Computed values

BaWS4 in I4_1/a was studied in r2SCAN+SOC, where its hole effective mass (harmonic mean over directions) equals 1.423 m_e.
Within HSE, BaH4O2BrCl in Cm (remark: doubtful) is found to have a hole effective mass (harmonic mean over directions) of 3.678 m_e.
Within r²SCAN, RaCaSe2 in R-3m (remark: doubtful: two programs disagree under PBEsol) is found to have a hole effective mass (harmonic mean over directions) of 0.467 m_e.
B7NSb6 in R3 was studied in GGA-PBEsol, where its hole effective mass (harmonic mean over directions) equals 0.535 m_e, its isotropic shear modulus μ (Hill approximation) equals 94.29 GPa, its aggregate Young's modulus Y (VRH) equals 224.0 GPa, its single-crystal elastic constant C11 equals 254.0 GPa and its single-crystal elastic constant C12 equals 55.55 GPa.
Within GGA-PBEsol, calcium pyroantimonate in P-1 is found to have a hole effective mass (harmonic mean over directions) of 3.941 m_e, an isotropic shear modulus μ (Hill approximation) of 30.65 GPa, an aggregate Young's modulus Y (VRH) of 81.70 GPa, a ν_VRH of 0.333 and an isotropic aggregate VP of 5.249 km s⁻¹.
Within optB86b-vdW, BiSbNb2O8 in Cm is found to have a hole effective mass (harmonic mean over directions) of 2.237 m_e.
Within r²SCAN, NaAlPoTe in Ima2 (remark: doubtful) is found to have a hole effective mass (harmonic mean over directions) of 0.659 m_e.
Ba5SrS2Se4 in C2/m was studied in DFT-LDA, where its hole effective mass (harmonic mean over directions) equals 0.467 m_e.
Pb4SSe2Te in Cmmm was studied in mBJ (remark: doubtful), where its hole effective mass (harmonic mean over directions) equals 0.162 m_e.
Rb4Br3I in Cmmm was studied in GGA-PBEsol (remark: doubtful), where its hole effective mass (harmonic mean over directions) equals 1.563 m_e.
Within r²SCAN, CaBeZn2S4 in P3m1 is found to have a hole effective mass (harmonic mean over directions) of 0.771 m_e.
InAl3As4 in Pm (lattice parameters set to InAl3P4 values) was studied in DFT-LDA, where its hole effective mass (harmonic mean over directions) equals 0.278 m_e.
Cd2InGa3O8 in R-3m was studied in r²SCAN (remark: doubtful: two programs disagree under PBEsol), where its hole effective mass (harmonic mean over directions) equals 2.611 m_e.
indium(III) phosphate in I4_1/amd was studied in TASK, where its hole effective mass (harmonic mean over directions) equals 6.709 m_e.
AgCdHgGaTe4 in I-4 was studied in mTASK, where its hole effective mass (harmonic mean over directions) equals 0.214 m_e.
Ag4ICl3 in Pm-3m was studied in HLE16, where its hole effective mass (harmonic mean over directions) equals 0.622 m_e.
YGa2AlN4 in I-4 was studied in r²SCAN, where its hole effective mass (harmonic mean over directions) equals 1.735 m_e.
MgHg2Cl6 in C2/m was studied in r2SCAN+D3(BJ) (remark: doubtful), where its hole effective mass (harmonic mean over directions) equals 2.217 m_e.
Ga2SSe2 in Imm2 was studied in mBJ, where its hole effective mass (harmonic mean over directions) equals 1.371 m_e.
Within GGA-PBEsol, MgHgZn2S4 in I-42m is found to have a hole effective mass (harmonic mean over directions) of 0.390 m_e, an isotropic shear modulus μ (Hill approximation) of 23.87 GPa, an aggregate Young's modulus Y (VRH) of 64.09 GPa, a single-crystal elastic constant C11 of 84.15 GPa and a single-crystal elastic constant C12 of 57.51 GPa.
Within r²SCAN, In4PAsSb2 in I-4 (remark: doubtful: the gap is so narrow that the bands may be inverted) is found to have a hole effective mass (harmonic mean over directions) of 0.045 m_e.
Mg3GeTe4 in I-42m was studied in r2SCAN+rVV10, where its hole effective mass (harmonic mean over directions) equals 0.638 m_e.